Calculated properties

crystal  space group  expt.  method  result
TlAgSe  Pnma  -  r2SCAN, of the electrons alone, at long wavelengths  double refraction 0.268; index of refraction (n) 3.685
Ga2S3  R3m  Ga2S3 (β, monoclinic, Cc): size of the birefringence 0.0239 (single crystal)  r2SCAN, of the electrons alone  double refraction 0.200; index of refraction (n) 2.508
Rb2HgF4  I4/mmm  -  r2SCAN, of the electrons alone, at long wavelengths  double refraction 0.040; index of refraction (n) 1.547
Rb2KTlCl4  R3m  -  r2SCAN, of the electrons alone, at long wavelengths  double refraction 0.012; index of refraction (n) 1.754
SbTeI  P3m1  -  r2SCAN, of the electrons alone, at long wavelengths  double refraction 0.970; index of refraction (n) 3.589
ordered Sn0.5Ge0.5Te  Cm  -  r2SCAN, of the electrons alone, at long wavelengths  double refraction 0.518; index of refraction (n) 6.280
SrMg2Sb2  P-3m1  -  r2SCAN, of the electrons alone, at long wavelengths  double refraction 0.012; index of refraction (n) 2.912
V2O5  P4/nmm  V2O5 (Pmmn): refractive index 2.42  r2SCAN, of the electrons alone, at long wavelengths  double refraction 0.523; index of refraction (n) 2.349
BiSbO3  F-43m  -  r2SCAN, of the electrons alone, at long wavelengths  double refraction 0.000; index of refraction (n) 2.190
SrTiN2  P4/nmm  -  r2SCAN, of the electrons alone, at long wavelengths  double refraction 0.174; index of refraction (n) 2.697
BaMg2F6  P4/mmm  -  r2SCAN, of the electrons alone, at long wavelengths  double refraction 0.027; index of refraction (n) 1.438
2H-LiTaS2  -  -  r2SCAN, of the electrons alone, at long wavelengths  double refraction 1.130